Computed values

V_O in an amorphous-HfO$_{2}$ stack between TaN(001) electrodes, 2.1 Å from the electrode's outer plane at interface 1, at a site bonded to 3 Hf + 1 Ta, 8.0×10¹³ per cm² | HSE06 (remark: one site in one model) | number of electrons transferred from the defect to the electrode (Bader): 0.40
an O vacancy in a stack of orthorhombic Hf0.5Zr0.5O2 between W(001) electrodes with 6.0 more O per nm², 1.4 Å from the electrode's outer plane at interface 2, at a site bonded to 1 Hf + 2 W, 7.5×10¹³ per cm² | PBEsol (remark: one site in one model; the defect moves or rebonds away from this site; includes another atom's leaving its site) | number of electrons transferred from the defect to the electrode (Bader): 0.80
O interstitial in a TiN(001)/amorphous Ta$_{2}$O$_{5}$/TiN(001) stack with 5.2 additional O per nm², 1.8 Å from the electrode's outer plane at interface 1, 8.6×10¹³ per cm² | PBEsol (remark: one site in one model) | number of electrons transferred from the defect to the electrode (Bader): -1.08 | Bader charge of the O atom: -1.06 e
Ti on Si's site in a stack of amorphous SiO2 between TiN(001) electrodes with 1.7 more O per nm², 2.1 Å from the electrode's outer plane at interface 1, at a site bonded to 1 N + 3 O, 8.6×10¹³ per cm² | r2SCAN (remark: one site in one model) | number of electrons transferred from the defect to the electrode (Bader): -0.53 | length of the shortest bond formed by the Ti atom, with O: 1.85 Å | Bader charge of the Ti atom: 2.10 e
Ti on Al's site in a stack of amorphous Al2O3 between TiN(001) electrodes, 2.0 Å from the electrode's outer plane at interface 1, at a site bonded to 4 O, 8.6×10¹³ per cm² | LAK (remark: one site in one model; the defect moves or rebonds away from this site) | number of electrons transferred from the defect to the electrode (Bader): 0.02 | Bader charge of the Ti atom: 2.03 e
Mg on Al's site in a stack of amorphous Al2O3 between Ru(0001) electrodes, 2.4 Å from the electrode's outer plane at interface 1, at a site bonded to 3 O + 2 Ru, 10.5×10¹³ per cm² | HSE06 (remark: one site in one model; run without spin) | number of electrons transferred from the defect to the electrode (Bader): -0.39 | Bader charge of the Mg atom: 1.68 e
H_O in the Ti$_{3}$AlC(001)/a-HfO$_{2}$/Ti$_{3}$AlC(001) stack, 1.8 Å from the electrode's outer plane at interface 1, at a site bonded to 1 Al + 2 Hf, 7.2×10¹³ per cm² | HSE06 (remark: one site in one model; run without spin) | number of electrons transferred from the defect to the electrode (Bader): 0.42 | Bader charge of the H atom: -0.79 e
substitutional Al_Hf defect in an o-Hf$_{0.5}$Zr$_{0.5}$O$_{2}$ stack with TiN(111) contacts on both sides and 5.6×10¹⁴ cm⁻² of additional O, 3.1 Å from the electrode's outer plane at interface 1, in the orthorhombic Hf0.5Zr0.5O2, at a site bonded to 7 O, 6.3×10¹³ per cm² | LAK (remark: one site in one model) | number of electrons transferred from the defect to the electrode (Bader): -0.41 | Bader charge of the Al atom: 2.58 e
substitutional Al at the Si site in an amorphous SiO$_{2}$ stack between W(110) electrodes with 1.8 extra O/nm², 3.0 Å from the electrode's outer plane at interface 1, in the amorphous SiO2, at a site bonded to 4 O, 8.8×10¹³ per cm² | PBEsol (remark: one site in one model; includes another atom's leaving its site) | number of electrons transferred from the defect to the electrode (Bader): -0.44 | Bader charge of the Al atom: 2.54 e
F_O substitutional defect in the TiN(111)/m-HfO$_{2}$(001)/TiN(111) heterostructure, 2.2 Å from the electrode's outer plane at interface 1, at a site bonded to 2 Hf + 1 Ti, 6.3×10¹³ per cm² | LAK (remark: one site in one model) | number of electrons transferred from the defect to the electrode (Bader): 0.16 | Bader charge of the F atom: -0.84 e
H on O's site in a stack of amorphous HfO2 and amorphous SiO2 between TiN(001) electrodes with 1.7 more O per nm², 2.1 Å from the electrode's outer plane at interface 1 (with the amorphous HfO2), at a site bonded to 2 Hf + 1 Ti, 8.6×10¹³ per cm² | PBEsol (remark: one site in one model) | number of electrons transferred from the defect to the electrode (Bader): 0.44 | Bader charge of the H atom: -0.61 e
interstitial O in a stack of amorphous SiO$_{2}$ sandwiched between Ru(0001) electrodes, with an excess of 1.1 O per nm², 1.2 Å from the electrode's outer plane at interface 1, 10.5×10¹³ per cm² | LAK (remark: one site in one model; only metastable here) | number of electrons transferred from the defect to the electrode (Bader): -0.95 | Bader charge of the O atom: -0.95 e
an O vacancy in a stack of amorphous Al2O3 between TaN(001) electrodes with 4.8 more O per nm², 5.7 Å from the electrode's outer plane at interface 2, in the amorphous Al2O3, at a site bonded to 3 Al, 8.0×10¹³ per cm² | r2SCAN (remark: one site in one model; unstable Bader basins) | number of electrons transferred from the defect to the electrode (Bader): -0.01
Cl on O's site in a stack of amorphous SiO2 between TaN(001) electrodes with 4.0 more O per nm², 2.5 Å from the electrode's outer plane at interface 1, at a site bonded to 1 Si + 1 Ta, 8.0×10¹³ per cm² | HSE06 (remark: one site in one model) | number of electrons transferred from the defect to the electrode (Bader): 0.54 | Bader charge of the Cl atom: -0.77 e
Ti_Zr in the TiN(001)/m-ZrO$_{2}$(010)/TiN(001) stack with 5.5 excess O per nm², 3.1 Å from the electrode's outer plane at interface 1, in the monoclinic ZrO2, at a site bonded to 7 O, 9.2×10¹³ per cm² | LAK (remark: one site in one model) | number of electrons transferred from the defect to the electrode (Bader): -0.10 | Bader charge of the Ti atom: 2.38 e
Al on Hf's site in a stack of amorphous HfO2 between W(110) electrodes with 6.2 more O per nm², 3.1 Å from the electrode's outer plane at interface 1, in the amorphous HfO2, at a site bonded to 7 O, 8.8×10¹³ per cm² | HSE06 (remark: one site in one model) | number of electrons transferred from the defect to the electrode (Bader): -0.38 | Bader charge of the Al atom: 2.58 e
interstitial N in a stack of monoclinic HfO2(010) between Mo(110) electrodes with 5.6 more O per nm², 1.2 Å from the electrode's outer plane at interface 1, 9.4×10¹³ per cm² | LAK (remark: one site in one model; includes another atom's leaving its site) | number of electrons transferred from the defect to the electrode (Bader): -1.38 | Bader charge of the N atom: -1.54 e
an O vacancy in a stack of amorphous HfO2 between Ru(0001) electrodes, 2.3 Å from the electrode's outer plane at interface 2, at a site bonded to 3 Hf + 1 Ru, 10.5×10¹³ per cm² | PBEsol (remark: one site in one model; the defect moves or rebonds away from this site; includes another atom's leaving its site) | number of electrons transferred from the defect to the electrode (Bader): 0.82
interstitial F in the stack Mo(110)/amorphous SiO$_{2}$/Mo(110), with 1.8 additional O/nm², 1.7 Å from the electrode's outer plane at interface 1, 8.9×10¹³ per cm² | r2SCAN (remark: one site in one model) | number of electrons transferred from the defect to the electrode (Bader): -0.69 | length of the shortest bond formed by the F atom, with Mo: 2.14 Å | Bader charge of the F atom: -0.73 e
interstitial F in the stack W(110)/amorphous Al$_{2}$O$_{3}$/W(110), with 6.2 additional O/nm², 1.8 Å from the electrode's outer plane at interface 1, 8.8×10¹³ per cm² | r2SCAN (remark: one site in one model) | number of electrons transferred from the defect to the electrode (Bader): -0.60 | length of the shortest bond formed by the F atom, with Al: 1.95 Å | Bader charge of the F atom: -0.82 e
N_i in an m-HfO$_{2}$(010) stack with Pt(111) electrodes on both sides, 1.2 Å from the electrode's outer plane at interface 1, 9.4×10¹³ per cm² | r2SCAN (remark: one site in one model) | number of electrons transferred from the defect to the electrode (Bader): -0.89 | length of the shortest bond formed by the N atom, with Pt: 2.03 Å | Bader charge of the N atom: -1.04 e
Si-for-Al substitution in the amorphous Al$_{2}$O$_{3}$ layer of an Mo(110)-electrode stack, 3.1 Å from the electrode's outer plane at interface 1, in the amorphous Al2O3, at a site bonded to 4 O, 8.9×10¹³ per cm² | PBEsol (remark: one site in one model) | number of electrons transferred from the defect to the electrode (Bader): 0.34 | Bader charge of the Si atom: 3.22 e